{"compound": "Hf0.5Zr0.5O2 + 6.25 at.% Sr (cation basis), orthorhombic Pbca, antipolar, with 3.12% of O sites empty to balance the dopant charge", "system": "epitaxially strained to the (111) plane of the polar phase at 0% biaxial strain, in its own lowest-energy orientation, single Hf15Zr15Sr2O62 SQS", "method": "r2SCAN+rVV10", "ECN of Sr": 6.0, "average bond length of Sr [Å]": 2.465, "ECN of Hf": 6.6, "average bond length of Hf [Å]": 2.126, "ECN of Zr": 6.5, "average bond length of Zr [Å]": 2.144}
{"compound": "α-phase Al2O3(0001) surface after hydroxylation, with an areal density of bridging OH of 15.3 nm⁻²", "system": "reaction (O)2AlMe* + H2O → (O)2Al(OH)* + CH4 (co-reactant's ligand exchange; following O-H* + AlMe3 → O-AlMe2* + CH4 and then O-H* + O-AlMe2* → (O)2AlMe* + CH4; the grafted Al is bonded to two O and one OH of the surface), 1.37 nm² slab cell", "method": "transition-state theory on r2SCAN+rVV10", "remark": "this method missed its lab check on barriers", "log10 of the rate coefficient in s⁻¹ for crossing the barrier out of the adsorbed state at 300 °C": 3.0, "log10 of the rate coefficient in s⁻¹ for crossing the barrier out of the adsorbed state at 400 °C": 4.4}
{"compound": "C(110):H diamond", "system": "neutral Si atom on C's site, 1.07 nm² slab cell", "method": "r2SCAN+rVV10", "⟨d(Si–host)⟩ for the bonds of Si in the top atomic layer [Å]": 1.80, "mean Si–host bond length with Si one atomic layer below the topmost layer [Å]": 1.75, "avg. Si-host bond length (Si in atomic layer 3) [Å]": 1.73, "average Si–host bond length in the fourth layer [Å]": 1.73, "mean length of the Si atom's bonds to the host in the fifth atomic layer [Å]": 1.72}
{"compound": "the reaction Si(CH3)3(OC(CH3)(CHC(CH3)(O)))* → acac* + Si(CH3)3* on Co(0001)", "system": "acac: acetylacetonate", "method": "optB88-vdW//rev-vdW-DF2", "remark": "the same calculation in rev-vdW-DF2 missed its lab check", "forward activation barrier from the adsorbed reactant [eV]": 1.14, "transition-state energy relative to the gas-phase reactant [eV]": -0.84}
{"compound": "In2O3 in non-crystalline form", "system": "reaction In-O + H2 → In-H + H-O of one molecule with one In-O bond, reaction at one typical 2.23 Å bond, where the attacked In has 6 O ligands and the departing O binds 4 In at 101°, 103° and 114° to that bond", "method": "r2SCAN on r2SCAN+rVV10 geometries", "remark": "not checked against measurements; a learned potential made the glass; other bonds change too; the search is unsure in glasses with a metal", "insertion energy of the intact molecule from the gas phase to a site beside the bond in the empty glass [eV]": 1.32}
{"compound": "gaseous C2F", "system": "name: fluoroethynyl radical", "method": "binary-encounter-Bethe (BEB) theory on G0W0 levels//ωB97X-D3(BJ)", "remark": "not checked against measurements", "total electron-impact ionization cross section at 12 eV [Å²]": 0.0293, "total electron-impact ionization cross section at 15 eV [Å²]": 0.549, "total electron-impact ionization cross section at 20 eV [Å²]": 1.37, "total electron-impact ionization cross section at 30 eV [Å²]": 2.76, "total electron-impact ionization cross section at 50 eV [Å²]": 4.12, "total electron-impact ionization cross section at 70 eV [Å²]": 4.56}
{"compound": "fourth intermediate in the aqueous cleavage of the Ge-O bond of Ge(OH)F2-OSiH3 (a cluster model of SiGe's oxide) by H3PO4", "system": "3 further explicit waters, etchant at 1 mol/L, associative path; at this point: adduct", "method": "ωB97M-V/SMD//B3LYP-D4", "Wiberg bond index of the Ge–O bond to the leaving group": 0.35, "IAO partial charge of the central Ge [e]": 1.78, "intrinsic atomic orbital (IAO) charge of the departing oxygen [e]": -0.81}
{"compound": "As2Se3 in non-crystalline form", "system": "one NO molecule, in the limiting constriction of one cell, whose centre lies 2.4 Å from the nearest atom of the undistorted network, shortest contact 2.61 Å for N···Se", "method": "transition-state theory on r2SCAN+rVV10", "remark": "not checked against measurements; a learned potential made the glass; the search can miss sites where the gas takes an electron or reacts; uncertain by an order of magnitude or more; a real film may be far more permeable", "log10 permeability coefficient (mol m⁻¹ s⁻¹ Pa⁻¹) for that cell at 25 °C, dilute gas": -23.7, "log10 permeability coefficient (mol m⁻¹ s⁻¹ Pa⁻¹) for that cell at 200 °C, dilute gas": -20.7, "log10 permeability coefficient (mol m⁻¹ s⁻¹ Pa⁻¹) for that cell at 400 °C, dilute gas": -19.1}